sapphire (Al2O3), defect pair of Ga substituting for Al and C substituting for O, ground-state configuration in each charge state; HSE06 (remark: not checked against measurements); Ω_rel at q = 0: 8.2 Å³
Ta2AlC (P63/mmc), interstitial B, most stable site, B takes a site of C and pushes that atom out, B next to 6 Ta, host C displaced off the lattice sites; r2SCAN (remark: rough, from a coarse k-mesh); V_rel: 7.0 Å³
rutile GeO2 (P42/mnm), S on O's site next to a vacancy of O, in the lowest form on its migration path; HSE06 (remark: a rival form or path lies close; not checked against measurements); relaxation volume (charge state +2, electron reservoir at the VBM): 15.2 Å³; defect relaxation volume in charge state +2 at EF = E_CBM: 32.1 Å³
Ta (Im-3m, No. 229), Ar bound to a monovacancy, Ar adjacent to 9 Ta; r2SCAN (remark: rough, from a coarse k-mesh); V_rel: 4.8 Å³
monoclinic HfO2 (P21/c), Ca on Hf's site next to Ti on Hf's site, in its lowest form at each charge; DD-r2SCAN (remark: the pair may not be bound; not checked against measurements); relaxation volume (charge state -3, electron reservoir at the VBM): 11.3 Å³; defect relaxation volume in charge state -3 at EF = E_CBM: 7.6 Å³
GaN, defect pair of In substituting for Ga and F substituting for N, ground-state configuration in each charge state; HSE06 (remark: not checked against measurements); Ω_rel at q = 0: 11.2 Å³; strain derivative of the formation energy in charge state 0 under tensile biaxial strain in the (001) plane: -153 meV/%; strain derivative of the defect formation energy for uniaxial stress along [100] (tensile strain positive), charge state 0, minimum over defect orientations: -85 meV/%; strain derivative of the defect formation energy for uniaxial stress along [100] (tensile strain positive), charge state 0, maximum over defect orientations: 8 meV/%
AlN, defect pair of Ti substituting for Al and Sc substituting for Al, ground-state configuration in each charge state; r2SCAN (remark: not checked against measurements); relaxation volume (charge state -1, electron reservoir at the VBM): 13.1 Å³; defect relaxation volume in charge state -1 at EF = E_CBM: 6.4 Å³; ∂E^f/∂ε_biax, (001) plane, tensile ε > 0, q = -1, EF = VBM: -501 meV/%; strain derivative of the defect formation energy for uniaxial stress along [100] (tensile strain positive), charge state -1, EF at the VBM, minimum over defect orientations: -181 meV/%; formation energy change per unit tensile strain under [100] uniaxial stress, highest value over orientations, q = -1, EF at the valence band maximum: -175 meV/%
4H-SiC (P63mc), Be on Si's site next to vanadium (V, which isn't a vacancy) on Si's site, in its lowest form at each charge; HSE06 (remark: not checked against measurements); relaxation volume (charge state -1, electron reservoir at the VBM): 0.8 Å³; defect relaxation volume in charge state -1 at EF = E_CBM: 0.4 Å³; ∂E^f/∂ε_biax, (001) plane, tensile ε > 0, q = -1, EF = VBM: -35 meV/%; strain derivative of the defect formation energy for uniaxial stress along [100] (tensile strain positive), charge state -1, EF at the VBM, minimum over defect orientations: -33 meV/%; formation energy change per unit tensile strain under [100] uniaxial stress, highest value over orientations, q = -1, EF at the valence band maximum: -4 meV/%